Calculated properties

We ran r2SCAN on Ga<sub>2</sub>CaBa (space group Cmcm) and found that its interband ε<sub>2</sub> at 0.5 eV is 48, its interband ε<sub>2</sub> at 0.75 eV is 27, its interband ε<sub>2</sub> at 1 eV is 18, its interband ε<sub>2</sub> at 1.25 eV is 12, its interband ε<sub>2</sub> at 1.5 eV is 12 and its interband ε<sub>2</sub> at 2 eV is 20.

When Au<sub>6</sub>Ca<sub>2</sub>Ge (space group P-3m1) is calculated with r2SCAN, the interband ε<sub>2</sub> at 3 eV is 6.8 and the interband ε<sub>2</sub> at 5 eV is 5.5.